DFT results

GGA-PBE predicts that Co2GeSi in P21 (+5.4% shear strain between [010] and [100]) has a mean distance to the nearest neighbour of 2.325 Å, a shortest distance from Co to its first shell of neighbours of 2.286 Å and a longest distance from Co to its first shell of neighbours of 2.882 Å.
GGA-PBE predicts that GaAl2P3 in Cm (+4.5% uniaxial strain along [001], other dimensions held) has a mean distance to the nearest neighbour of 2.403 Å, a shortest distance from Ga to its first shell of neighbours of 2.406 Å and a longest distance from Ga to its first shell of neighbours of 2.476 Å.
PBE+D3(BJ) gives Zn2SbBr in P3m1 (in the Zn2AsBr lattice) a mean distance to the nearest neighbour of 2.506 Å and a mean distance from the Sb site to its 4 nearest neighbours of 2.461 Å.
GGA-PBEsol gives Ba2CaWO6 in Fm-3m (+1.6% biaxial strain in the (001) plane, other dimensions held) a mean distance to the nearest neighbour of 2.181 Å, a shortest distance from Ca to its first shell of neighbours of 2.266 Å and a longest distance from Ca to its first shell of neighbours of 2.318 Å.
r²SCAN predicts that WSnO5 in Pm ((010)-plane biaxial strain: +2.25%, cell clamped out of plane) has a mean distance to the nearest neighbour of 1.898 Å, a shortest distance from W to its first shell of neighbours of 1.811 Å and a longest distance from W to its first shell of neighbours of 2.085 Å.
GGA-PBEsol gives ordered Ba0.5Ca0.5NbO3 in P4/mmm (in the SrCaNb2O6 lattice) a mean distance to the nearest neighbour of 2.149 Å and a mean distance from the Ba site to its 12 nearest neighbours of 2.867 Å.
GGA-PBEsol predicts that WMo2 in Fmmm (+2% uniaxial strain along [001], other dimensions held) has a mean distance to the nearest neighbour of 2.718 Å, a shortest distance from W to its first shell of neighbours of 2.718 Å and a longest distance from W to its first shell of neighbours of 2.760 Å.
GGA-PBEsol gives Al4Ru3 in Cm (in the Co3Al4 lattice) a mean distance to the nearest neighbour of 2.424 Å and a mean distance from the Ru site to its first shell of neighbours of 2.594 Å.
GGA-PBE gives a sheet of ZrSnS2Se2 a mean distance to the nearest neighbour of 2.600 Å, a height between the outermost atoms of 3.208 Å, a lattice constant a of 3.734 Å, a lattice constant b of 6.640 Å and a mean distance from the Sn site to its 6 nearest neighbours of 2.687 Å.
GGA-PBE gives AlCu in Pm-3m (in the NiAl lattice) a mean distance to the nearest neighbour of 2.506 Å and a mean distance from the Cu site to its 8 nearest neighbours of 2.506 Å.
GGA-PBEsol gives Co11Rh in Pmm2 ((100)-plane biaxial strain: +4.5%, cell clamped out of plane) a mean distance to the nearest neighbour of 2.495 Å, a shortest distance from Rh to its first shell of neighbours of 2.495 Å and a longest distance from Rh to its first shell of neighbours of 2.613 Å.
GGA-PBEsol gives a 2D sheet of ordered TiSe0.25S1.75 (uniaxial strain εxx = -1.5%, x ∥ shortest lattice vector) (remark: doubtful: the cells may differ in a second way, such as a distortion that only some of them made, so their differences needn't come from the stated change) a mean distance to the nearest neighbour of 2.380 Å, a shortest distance from Se to its first shell of neighbours of 2.513 Å, a longest distance from Se to its first shell of neighbours of 2.617 Å and a transverse strain in the plane of 0.292 %.